DFT results

- AgNiSb2 [P-3m1]: PBEsol V/N 20 Å³ per atom
- NaGeSb [R3m]: PBEsol V/N 27 Å³ per atom
- rhombohedral TaIrCoAl [No. 160]: PBEsol V/N 14 Å³ per atom
- hexagonal ScCuSi [No. 194], -1.6% (0001) biaxial strain: PET-MAD-S 1.6 (machine-learned potential) V/N 16 Å³ per atom
- trigonal Ga4N3P [No. 156]: HSE06 V/N 13 Å³ per atom
- monoclinic Zr2Nb2CN [No. 10]: SevenNet-0 (machine-learned potential) V/N 15 Å³ per atom
- Cd2OS [P3m1], at 1 GPa: LDA V/N 19 Å³ per atom
- tetragonal Ga6P5As [No. 115]: SCAN+rVV10 V/N 21 Å³ per atom
- Pb4SnS3Se2 [Imm2], -2% biaxial strain in the (100) plane: r2SCAN V/N 27 Å³ per atom
- In2Sn [C2/m]: HSE06 (remark: doubtful: it relaxed to a cell whose proportions differ from the given one's by over 8%) V/N 27 Å³ per atom
- cubic Ba2RhNbO6 [No. 225]: PET-MAD-S 1.6 (machine-learned potential) V/N 13 Å³ per atom
- Ga2Al2PBi3 [R3m]: PET-MAD-S 1.6 (machine-learned potential) V/N 29 Å³ per atom
- monoclinic In3Ga3Sb5P [No. 8]: PBEsol V/N 30 Å³ per atom
- tetragonal Sr5Bi2O2 [No. 123]: r2SCAN V/N 29 Å³ per atom
- MoRh2Cu [I4/mmm]: r2SCAN V/N 14 Å³ per atom
- tetragonal MoCuAl4 [No. 123]: r2SCAN+SOC V/N 17 Å³ per atom